Calculated properties

1. Re2S3Se in Pm: vdW-DF-C09 volume 17.9 Å³ per atom